Simulation summary

Pd₁₅PtSn₄ (P4/mmm)
functional: r2SCAN meta-GGA
resistivity–mean free path product along the worst axis: 51.4 ×10⁻¹⁶ Ω m²

Sc₂HfRh₃Si₃ (Amm2)
functional: r2SCAN meta-GGA
resistivity–mean free path product along the worst axis: 52.7 ×10⁻¹⁶ Ω m²

Y₂MgIr₃Ge₄ (P4̄m2)
functional: r2SCAN meta-GGA
resistivity–mean free path product along the worst axis: 39.8 ×10⁻¹⁶ Ω m²

Sr₂MgCu₂Zn (Ibam)
functional: r2SCAN meta-GGA
resistivity–mean free path product along the worst axis: 36.7 ×10⁻¹⁶ Ω m²

La₂Au₅Al₃ (Ibam)
functional: r2SCAN meta-GGA
resistivity–mean free path product along the worst axis: 28.7 ×10⁻¹⁶ Ω m²

MgIr2Al2 (P4/mbm)
functional: r2SCAN meta-GGA
resistivity–mean free path product along the worst axis: 16.3 ×10⁻¹⁶ Ω m²

La₂Pt₆AlSi (Pmmn)
functional: r2SCAN meta-GGA
resistivity–mean free path product along the worst axis: 26.9 ×10⁻¹⁶ Ω m²

MgHf4Pd15 (P4/mmm)
functional: r2SCAN meta-GGA
resistivity–mean free path product along the worst axis: 46.7 ×10⁻¹⁶ Ω m²

Y₄NiRh₂ (R3̄m)
functional: r2SCAN meta-GGA
resistivity–mean free path product along the worst axis: 17.8 ×10⁻¹⁶ Ω m²

NiRh₆Pd (C2/m)
functional: r2SCAN meta-GGA
resistivity–mean free path product along the worst axis: 7.36 ×10⁻¹⁶ Ω m²
spin polarisation of the current: -34 %

La₃Rh₂Pd₂Ge₄ (Immm)
functional: r2SCAN meta-GGA
resistivity–mean free path product along the worst axis: 29.8 ×10⁻¹⁶ Ω m²

CaLaAuSi₃ (Fmmm)
functional: r2SCAN meta-GGA
resistivity–mean free path product along the worst axis: 31.6 ×10⁻¹⁶ Ω m²

Mg₃Ru₂ZnSn₃ (P6̄2m)
functional: r2SCAN meta-GGA
resistivity–mean free path product along the worst axis: 25.3 ×10⁻¹⁶ Ω m²

Ba5RhAu2O (Cmc21)
functional: r2SCAN meta-GGA
resistivity–mean free path product along the worst axis: 66.1 ×10⁻¹⁶ Ω m²

CePtSi₂ (Cmcm)
functional: r2SCAN meta-GGA
resistivity–mean free path product along the worst axis: 27.3 ×10⁻¹⁶ Ω m²

SbAs₃ (R3̄m)
functional: r²SCAN+rVV10
resistivity–mean free path product along the worst axis: 68.8 ×10⁻¹⁶ Ω m²